We ran r2SCAN+rVV10 on NaCl·2H2O (P21/c) and found that its one-dimensional r.m.s. amplitude of vibration of sodium atoms at 298 K is 0.160 angstrom, its one-dimensional r.m.s. amplitude of vibration of oxygen atoms at 298 K is 0.170 angstrom, its one-dimensional r.m.s. amplitude of vibration of hydrogen atoms at 298 K is 0.222 angstrom and its one-dimensional r.m.s. amplitude of vibration of chlorine atoms at 298 K is 0.163 angstrom. When C4H8MnN2O6 (C2/c) is calculated with r2SCAN+U+rVV10, the one-dimensional r.m.s. amplitude of vibration of nitrogen atoms at 298 K is 0.187 angstrom, the one-dimensional r.m.s. amplitude of vibration of hydrogen atoms at 298 K is 0.245 angstrom, the one-dimensional r.m.s. amplitude of vibration of manganese atoms at 298 K is 0.129 angstrom, the one-dimensional r.m.s. amplitude of vibration of carbon atoms at 298 K is 0.161 angstrom and the one-dimensional r.m.s. amplitude of vibration of oxygen atoms at 298 K is 0.168 angstrom. We ran r2SCAN+rVV10 on Sc3In3HfSe8 (R-3m, No. 166) and found that its one-dimensional r.m.s. amplitude of vibration of scandium atoms at 298 K is 0.098 angstrom, its one-dimensional r.m.s. amplitude of vibration of indium atoms at 298 K is 0.172 angstrom, its one-dimensional r.m.s. amplitude of vibration of hafnium atoms at 298 K is 0.095 angstrom and its one-dimensional r.m.s. amplitude of vibration of selenium atoms at 298 K is 0.097 angstrom. When MnTe6O13 (R-3) is calculated with r2SCAN+U, the one-dimensional r.m.s. amplitude of vibration of manganese atoms at 298 K is 0.089 angstrom, the one-dimensional r.m.s. amplitude of vibration of tellurium atoms at 298 K is 0.092 angstrom and the one-dimensional r.m.s. amplitude of vibration of oxygen atoms at 298 K is 0.112 angstrom. When DyCu4Al8 (I4/mmm, No. 139) is calculated with DFT (r2SCAN), the one-dimensional r.m.s. amplitude of vibration of dysprosium atoms at 298 K is 0.068 angstrom, the one-dimensional r.m.s. amplitude of vibration of copper atoms at 298 K is 0.083 angstrom and the one-dimensional r.m.s. amplitude of vibration of aluminum atoms at 298 K is 0.080 angstrom. When K2EuF6 (Immm) is calculated with DFT (r2SCAN), the one-dimensional r.m.s. amplitude of vibration of potassium atoms at 298 K is 0.120 angstrom, the one-dimensional r.m.s. amplitude of vibration of europium atoms at 298 K is 0.088 angstrom and the one-dimensional r.m.s. amplitude of vibration of fluorine atoms at 298 K is 0.124 angstrom. We ran DFT (r2SCAN) on lanthanum oxide (R-3c, No. 167) and found that its one-dimensional r.m.s. amplitude of vibration of lanthanum atoms at 298 K is 0.078 angstrom and its one-dimensional r.m.s. amplitude of vibration of oxygen atoms at 298 K is 0.099 angstrom. When KNdS2 (R-3m, No. 166) is calculated with r2SCAN+rVV10, the one-dimensional r.m.s. amplitude of vibration of potassium atoms at 298 K is 0.122 angstrom, the one-dimensional r.m.s. amplitude of vibration of neodymium atoms at 298 K is 0.088 angstrom and the one-dimensional r.m.s. amplitude of vibration of sulfur atoms at 298 K is 0.095 angstrom. We ran r2SCAN+rVV10 on Sr3TeSe2 (P-3m1, No. 164) and found that its one-dimensional r.m.s. amplitude of vibration of strontium atoms at 298 K is 0.099 angstrom, its one-dimensional r.m.s. amplitude of vibration of tellurium atoms at 298 K is 0.098 angstrom and its one-dimensional r.m.s. amplitude of vibration of selenium atoms at 298 K is 0.097 angstrom. When SrNiP2O7 (P21/c, No. 14) is calculated with r2SCAN+U, the one-dimensional r.m.s. amplitude of vibration of strontium atoms at 298 K is 0.088 angstrom, the one-dimensional r.m.s. amplitude of vibration of nickel atoms at 298 K is 0.078 angstrom, the one-dimensional r.m.s. amplitude of vibration of phosphorus atoms at 298 K is 0.070 angstrom and the one-dimensional r.m.s. amplitude of vibration of oxygen atoms at 298 K is 0.095 angstrom. When Zr9Co7In14 (Fm-3m, No. 225) is calculated with DFT (r2SCAN), the one-dimensional r.m.s. amplitude of vibration of zirconium atoms at 298 K is 0.077 angstrom, the one-dimensional r.m.s. amplitude of vibration of cobalt atoms at 298 K is 0.077 angstrom and the one-dimensional r.m.s. amplitude of vibration of indium atoms at 298 K is 0.092 angstrom. When RhSbO4 (I41md, No. 109) is calculated with DFT (r2SCAN), the one-dimensional r.m.s. amplitude of vibration of rhodium atoms at 298 K is 0.050 angstrom, the one-dimensional r.m.s. amplitude of vibration of antimony atoms at 298 K is 0.052 angstrom and the one-dimensional r.m.s. amplitude of vibration of oxygen atoms at 298 K is 0.079 angstrom. When CsBe4(BO3)3 (Pnma) is calculated with DFT (r2SCAN), the one-dimensional r.m.s. amplitude of vibration of cesium atoms at 298 K is 0.118 angstrom, the one-dimensional r.m.s. amplitude of vibration of beryllium atoms at 298 K is 0.076 angstrom, the one-dimensional r.m.s. amplitude of vibration of boron atoms at 298 K is 0.072 angstrom and the one-dimensional r.m.s. amplitude of vibration of oxygen atoms at 298 K is 0.082 angstrom. When grumiplucite (Bi2HgS4) is calculated with r2SCAN+rVV10, the one-dimensional r.m.s. amplitude of vibration of bismuth atoms at 298 K is 0.116 angstrom, the one-dimensional r.m.s. amplitude of vibration of mercury atoms at 298 K is 0.137 angstrom and the one-dimensional r.m.s. amplitude of vibration of sulfur atoms at 298 K is 0.111 angstrom. When MgInAlS4 (I-4) is calculated with DFT (r2SCAN), the one-dimensional r.m.s. amplitude of vibration of magnesium atoms at 298 K is 0.118 angstrom, the one-dimensional r.m.s. amplitude of vibration of indium atoms at 298 K is 0.109 angstrom, the one-dimensional r.m.s. amplitude of vibration of aluminum atoms at 298 K is 0.106 angstrom and the one-dimensional r.m.s. amplitude of vibration of sulfur atoms at 298 K is 0.113 angstrom. We ran DFT (r2SCAN) on rhombohedral cadmium metastannate and found that its one-dimensional r.m.s. amplitude of vibration of cadmium atoms at 298 K is 0.082 angstrom, its one-dimensional r.m.s. amplitude of vibration of tin atoms at 298 K is 0.065 angstrom and its one-dimensional r.m.s. amplitude of vibration of oxygen atoms at 298 K is 0.082 angstrom. When Sr2NF (R-3m) is calculated with DFT (r2SCAN), the one-dimensional r.m.s. amplitude of vibration of strontium atoms at 298 K is 0.087 angstrom, the one-dimensional r.m.s. amplitude of vibration of nitrogen atoms at 298 K is 0.093 angstrom and the one-dimensional r.m.s. amplitude of vibration of fluorine atoms at 298 K is 0.134 angstrom. We ran DFT (r2SCAN) on BaSrGa4O8 (Imm2, No. 44) and found that its one-dimensional r.m.s. amplitude of vibration of barium atoms at 298 K is 0.106 angstrom, its one-dimensional r.m.s. amplitude of vibration of strontium atoms at 298 K is 0.087 angstrom, its one-dimensional r.m.s. amplitude of vibration of gallium atoms at 298 K is 0.078 angstrom and its one-dimensional r.m.s. amplitude of vibration of oxygen atoms at 298 K is 0.105 angstrom. When ZrPO4 (Cm, No. 8) is calculated with DFT (r2SCAN), the one-dimensional r.m.s. amplitude of vibration of zirconium atoms at 298 K is 0.073 angstrom, the one-dimensional r.m.s. amplitude of vibration of phosphorus atoms at 298 K is 0.074 angstrom and the one-dimensional r.m.s. amplitude of vibration of oxygen atoms at 298 K is 0.100 angstrom. When tetragonal SrCuO2 is calculated with DFT (r2SCAN), the one-dimensional r.m.s. amplitude of vibration of strontium atoms at 298 K is 0.072 angstrom, the one-dimensional r.m.s. amplitude of vibration of copper atoms at 298 K is 0.069 angstrom and the one-dimensional r.m.s. amplitude of vibration of oxygen atoms at 298 K is 0.084 angstrom. When Sr2CdWO6 (P21/c, No. 14) is calculated with DFT (r2SCAN), the one-dimensional r.m.s. amplitude of vibration of strontium atoms at 298 K is 0.091 angstrom, the one-dimensional r.m.s. amplitude of vibration of cadmium atoms at 298 K is 0.076 angstrom, the one-dimensional r.m.s. amplitude of vibration of tungsten atoms at 298 K is 0.062 angstrom and the one-dimensional r.m.s. amplitude of vibration of oxygen atoms at 298 K is 0.096 angstrom. When LaCuO2 (P63/mmc, No. 194) is calculated with DFT (r2SCAN), the one-dimensional r.m.s. amplitude of vibration of lanthanum atoms at 298 K is 0.092 angstrom, the one-dimensional r.m.s. amplitude of vibration of copper atoms at 298 K is 0.114 angstrom and the one-dimensional r.m.s. amplitude of vibration of oxygen atoms at 298 K is 0.099 angstrom. When bismuth selenite (P21/c, No. 14) is calculated with DFT (r2SCAN), the one-dimensional r.m.s. amplitude of vibration of bismuth atoms at 298 K is 0.104 angstrom, the one-dimensional r.m.s. amplitude of vibration of selenium atoms at 298 K is 0.103 angstrom and the one-dimensional r.m.s. amplitude of vibration of oxygen atoms at 298 K is 0.126 angstrom. We ran DFT (r2SCAN) on Rb2LiCoH6 (P-3m1) and found that its one-dimensional r.m.s. amplitude of vibration of rubidium atoms at 298 K is 0.151 angstrom, its one-dimensional r.m.s. amplitude of vibration of lithium atoms at 298 K is 0.140 angstrom, its one-dimensional r.m.s. amplitude of vibration of cobalt atoms at 298 K is 0.115 angstrom and its one-dimensional r.m.s. amplitude of vibration of hydrogen atoms at 298 K is 0.177 angstrom. We ran DFT (r2SCAN) on KNa2AuO2 (Pnnm) and found that its one-dimensional r.m.s. amplitude of vibration of potassium atoms at 298 K is 0.142 angstrom, its one-dimensional r.m.s. amplitude of vibration of sodium atoms at 298 K is 0.134 angstrom, its one-dimensional r.m.s. amplitude of vibration of gold atoms at 298 K is 0.105 angstrom and its one-dimensional r.m.s. amplitude of vibration of oxygen atoms at 298 K is 0.119 angstrom. We ran DFT (r2SCAN) on BaSn3O4 (P-62c, No. 190) and found that its one-dimensional r.m.s. amplitude of vibration of barium atoms at 298 K is 0.103 angstrom, its one-dimensional r.m.s. amplitude of vibration of tin atoms at 298 K is 0.095 angstrom and its one-dimensional r.m.s. amplitude of vibration of oxygen atoms at 298 K is 0.112 angstrom. We ran DFT (r2SCAN) on ZrNbO4F (P2221, No. 17) and found that its one-dimensional r.m.s. amplitude of vibration of zirconium atoms at 298 K is 0.066 angstrom, its one-dimensional r.m.s. amplitude of vibration of niobium atoms at 298 K is 0.064 angstrom, its one-dimensional r.m.s. amplitude of vibration of oxygen atoms at 298 K is 0.098 angstrom and its one-dimensional r.m.s. amplitude of vibration of fluorine atoms at 298 K is 0.116 angstrom. When Sr2Ag2ZrS5 (C2/m, No. 12) is calculated with DFT (r2SCAN), the one-dimensional r.m.s. amplitude of vibration of silver atoms at 298 K is 0.203 angstrom, the one-dimensional r.m.s. amplitude of vibration of strontium atoms at 298 K is 0.106 angstrom, the one-dimensional r.m.s. amplitude of vibration of zirconium atoms at 298 K is 0.108 angstrom and the one-dimensional r.m.s. amplitude of vibration of sulfur atoms at 298 K is 0.106 angstrom. We ran r2SCAN+rVV10 on Sc2GeTe4 (C2/m, No. 12) and found that its one-dimensional r.m.s. amplitude of vibration of scandium atoms at 298 K is 0.110 angstrom, its one-dimensional r.m.s. amplitude of vibration of germanium atoms at 298 K is 0.143 angstrom and its one-dimensional r.m.s. amplitude of vibration of tellurium atoms at 298 K is 0.102 angstrom. We ran DFT (r2SCAN) on NbPtGa (F-43m, No. 216) and found that its one-dimensional r.m.s. amplitude of vibration of niobium atoms at 298 K is 0.058 angstrom, its one-dimensional r.m.s. amplitude of vibration of platinum atoms at 298 K is 0.059 angstrom and its one-dimensional r.m.s. amplitude of vibration of gallium atoms at 298 K is 0.071 angstrom. We ran DFT (r2SCAN) on BaPtSi (P213) and found that its one-dimensional r.m.s. amplitude of vibration of barium atoms at 298 K is 0.096 angstrom, its one-dimensional r.m.s. amplitude of vibration of platinum atoms at 298 K is 0.084 angstrom and its one-dimensional r.m.s. amplitude of vibration of silicon atoms at 298 K is 0.088 angstrom. We ran DFT (r2SCAN) on HoMoO4F (P21/c, No. 14) and found that its one-dimensional r.m.s. amplitude of vibration of holmium atoms at 298 K is 0.073 angstrom, its one-dimensional r.m.s. amplitude of vibration of molybdenum atoms at 298 K is 0.075 angstrom, its one-dimensional r.m.s. amplitude of vibration of oxygen atoms at 298 K is 0.102 angstrom and its one-dimensional r.m.s. amplitude of vibration of fluorine atoms at 298 K is 0.106 angstrom.